First-principles data

According to r2SCAN+rVV10, As1 In4 N2 P1 (I-4, No. 82) (-1.5% biaxial strain in the (001) plane) (remark: doubtful: the gap is so narrow that the bands may be crossed or inverted) has a calculated smallest direct gap of 0.065 eV.